HSE06 + Boltzmann transport with a constant mean free path run on Ni-Bi compound NiBi3 [Pnma], r2SCAN structure, axes b < a < c (remark: the same calculation in r2SCAN missed its lab check; without dispersion, so weakly bound layers or chains may lie too far apart; so anisotropic that a polycrystal's value can lie far from the mean) finished: effective carrier density derived from the magnitude of the averaged Hall coefficient at 295 K = 1.65 ×10²² cm⁻³, Hall mobility per nm of mean free path at 295 K = 1.65 cm²/Vs
HSE06 + Boltzmann transport with a constant mean free path run on lutetium tetraboride (LuB4) [P4/mbm], r2SCAN structure (remark: the same calculation in r2SCAN missed its lab check; so anisotropic that a polycrystal's value can lie far from the mean) finished: effective carrier density derived from the magnitude of the averaged Hall coefficient at 295 K = 1.24 ×10²² cm⁻³, Hall mobility per nm of mean free path at 295 K = 1.69 cm²/Vs
PBEsol + Boltzmann transport with a constant mean free path run on Sr-Sn compound SrSn4 [Cmcm], r2SCAN structure, axes a < c < b (remark: the same calculation in r2SCAN missed its lab check) finished: effective carrier density derived from the magnitude of the averaged Hall coefficient at 295 K = 32.7 ×10²² cm⁻³, Hall mobility per nm of mean free path at 295 K = 0.135 cm²/Vs
HSE06 + Boltzmann transport with a constant mean free path run on Ti6Si2B [P-62m], r2SCAN structure (remark: the same calculation in r2SCAN missed its lab check; so anisotropic that a polycrystal's value can lie far from the mean) finished: effective carrier density derived from the magnitude of the averaged Hall coefficient at 295 K = 1.19 ×10²² cm⁻³
LAK + Boltzmann transport with a constant mean free path run on platinum bismuth iodide Pt5Bi8I3 [C2/m], r2SCAN structure, axes b < c < a (remark: the same calculation in r2SCAN missed its lab check; without dispersion, so weakly bound layers or chains may lie too far apart; so anisotropic that a polycrystal's value can lie far from the mean) finished: effective carrier density derived from the magnitude of the averaged Hall coefficient at 295 K = 0.269 ×10²² cm⁻³, Hall mobility per nm of mean free path at 295 K = 4.44 cm²/Vs
PBEsol + Boltzmann transport with a constant mean free path run on LuRh2 Laves phase, r2SCAN structure (remark: the same calculation in r2SCAN missed its lab check) finished: effective carrier density derived from the magnitude of the averaged Hall coefficient at 295 K = 3.36 ×10²² cm⁻³, Hall mobility per nm of mean free path at 295 K = 1.19 cm²/Vs
r²SCAN + Boltzmann transport with a constant mean free path run on divanadium phosphide (V2P) [Pnma], r2SCAN structure, axes b < a < c (remark: this method missed its lab check; the bands' parts of the mean Hall coefficient nearly cancel, so unequal scattering could change even its sign) finished: effective carrier density derived from the magnitude of the averaged Hall coefficient at 295 K = 5.35 ×10²² cm⁻³, Hall mobility per nm of mean free path at 295 K = 0.950 cm²/Vs
r²SCAN with spin–orbit coupling + Boltzmann transport with a constant mean free path run on Rh-Hg compound RhHg2 [P4/mmm], r2SCAN structure (remark: the same calculation in r2SCAN missed its lab check) finished: effective carrier density derived from the magnitude of the averaged Hall coefficient at 295 K = 4.05 ×10²² cm⁻³, Hall mobility per nm of mean free path at 295 K = 0.974 cm²/Vs